## amorphous SiO2 with 4.1 OH per nm², reaction O-H* + MoO2Cl2 → O-MoO2Cl* + HCl at a full inhibitor layer of (dimethylamino)trimethylsilane (bound by SiMe3(NMe2) + H* → SiC3H9* + C2H7N; 2.8 per nm²), less one molecule per cell,, 1.45 nm² cell, gas at 10 Pa
transition-state theory on ωB97M-V//r²SCAN+rVV10 results
remark: not checked against measurements; one patch of a glass that a learned potential made; the slab has a lower form; with estimated vibrations
log10 of the net rate per site in s⁻¹, ignoring competing reactions (250 °C): -3.3
log10 of the net rate per site in s⁻¹, ignoring competing reactions (400 °C): -2.6
log10 of the net rate per site in s⁻¹, ignoring competing reactions (550 °C): -2.1

## InGaZnO4 in the amorphous phase, O atom (bonded to 1 Ga and 2 Zn; 2.98 Å from the defect) at an O vacancy holding one H (charge -1; as H on metal; the missing O was bonded to 2 In, 1 Ga and 1 Zn; nearest metals Zn at 1.6 Å, Ga at 2.2 Å, In at 2.4 Å, Ga at 3.1 Å and In at 3.3 Å)
DFT-r2SCAN results
remark: such values missed their lab check; a learned potential made the glass; metals trap two of the electrons, and in HSE06 such forms are almost never as stable as charge +1
quadrupole coupling C_Q of ¹⁷O: 5.22 MHz
field-gradient asymmetry η: 0.56